Computed values

- GdTaO4 (Cmc21): r2SCAN + spin-orbit coupling magnetic anisotropy constant K 0.31 MJ/m³, magnetocrystalline anisotropy energy 0.15 meV per magnetic atom
- Ti10AuSb5 (I422), 197Au Mössbauer spectrum: r²SCAN quadrupolar splitting for Au 1.43 mm/s, Vzz(Au) 13.5 ×10²¹ V/m², electric field gradient asymmetry η at the gold nucleus 0.00
- cubic Zr-Fe-Ru compound Zr2FeRu (Fm-3m): r²SCAN Curie–Weiss temperature 111 K
- monoclinic Mg-Zn-Al compound Mg3ZnAl (C2/m): r²SCAN universal anisotropic index 2.6